Simulation summary

Compound	Space group	Case	Functional	Remark	Result
AsIn6P4Sb	C2	neutral P-site vacancy (VP) (site 2 of 4), 36-atom cell, chemical potentials of the pure elements	DFT (LDA)	doubtful: it includes the strain energy of another functional's geometry	formation energy E_f 2.55 eV
ordered MgS0.6Se0.4	Immm	-	DFT-r2SCAN	-	enthalpy of formation -1.59 eV/atom
CGe4Sn3(11-20) surface	P3m1	6.1 Å slab	DFT-r2SCAN	-	surface energy σ 0.54 J/m^2
MnPRb(100) surface	P4/nmm	13.4 Å slab	DFT-HSE06	-	calculated band gap 0.00 eV
CaHfN2(11-20) surface	R-3m	11.4 Å slab	SCAN+rVV10	doubtful: it includes the strain energy of another functional's geometry	surface energy σ 2.42 J/m^2
In6AlPSb6	P1	Hg substituting for In (site 3 of 3), 1 in 12	DFT-HSE06	-	calculated max. energy gap near EF 0.504 eV; calculated energy separation between the highest filled and lowest empty states 0.000 eV
Cl2CuK(10-10) surface	R-3m	9.8 Å slab	HISS	-	calculated smallest direct gap 3.178 eV
Pt3Rh(100) surface	I4/mmm	7.8 Å slab	WC	-	electronic DOS in a window of about ±0.2 eV centered on the Fermi energy 1.738 states/eV per atom
As2PPd6Sn3Sr3	Fmm2	-	DFT-r2SCAN	-	average distance d_avg from As to the 5 nearest atoms 2.608 angstrom
IrAl3	P63/mmc	Li substituting for Ir, 12.5% Li	DFT-r2SCAN	-	length of lattice vector a 4.261 angstrom; lattice parameter c 7.785 angstrom; avg. dopant–NN distance (11 neighbors) 2.645 angstrom; change in average atomic volume 0.091 %
FeCoSi	Pnma	-	DFT-HSE06	-	electronic DOS in a window of about ±0.4 eV centered on the Fermi energy 0.257 states/eV per atom; degree of spin polarisation around EF -19.85 %; highest spin moment of any atom 3.017 μB
Fe7Ni3	C2/m	(100) surface, 12.6 Å film	EAM (force field)	-	surface energy σ 1.80 J/m^2
MoTaW2	Fm-3m	neutral Ta-site vacancy (VTa), supercell size: 32 atoms	DFT-r2SCAN	-	mean outward relaxation of the nearest neighbours around the defect -0.063 angstrom; maximum host-atom displacement Δr_max 0.063 angstrom
pseudo-hollandite Cr5Se8Tl	-	neutral Se-site vacancy (VSe) (site 4 of 4), 28-atom cell, chemical potentials of the pure elements	DFT-PBEsol	doubtful: it relaxed to a cell whose proportions differ from the given one's by over 8%	formation energy E_f 2.52 eV
Ag2In3La3Rh	P-62m	-	PET-OMAD-S (machine-learned potential)	-	cell volume per atom 24.2 Å³ per atom
AuAg5	P4/mmm	(110) surface, 8.1 Å film	r2SCAN+D3(BJ)+SOC	doubtful	electronic DOS in a window of about ±0.2 eV centered on the Fermi energy 0.308 states/eV per atom